r²SCAN+rVV10 predicts that K6O2BrCl [Cmmm] has a minimum potassium–oxygen bond distance d_min of 2.57 Å, a minimum potassium–chlorine bond distance d_min of 3.29 Å and a minimum potassium–bromine bond distance d_min of 3.33 Å.
r2SCAN gives Fe2Pd3Au [P4/mmm] a Fermi-level DOS including spin-orbit effects of 0.70 per eV per atom.
r²SCAN+U predicts that CaLaFeSbO6 [P1] has a formation enthalpy of -2.62 eV/atom.
r2SCAN predicts that Ti3Pd3GeSi2 [P-62m] has a formation enthalpy of -0.78 eV/atom.
r2SCAN gives NiRh2Sn6 [P21/c] an average volume per atom of 20.4 A^3/atom.
r2SCAN gives LaMgCu [C2/m] a D(E_F) of 0.78 per eV per atom.
r²SCAN + spin-orbit coupling predicts that SbP2O6F [C2/c] has a r2SCAN band gap with spin-orbit coupling of 4.45 eV.
r2SCAN gives MgV2Rh3 [P4/mmm] an unscreened free-electron (Drude) plasma energy of 4.22 eV, an unscreened plasma energy (minimum over polarisation directions) of 3.78 eV, an energy of the lowest plasmon mode of 10.56 eV, a plasmonic FOM (−Re ε/Im ε) at 633 nm of 0.11, an α_s (opaque sample) of 36 % and a T_vis of a 10 nm film of 16 %.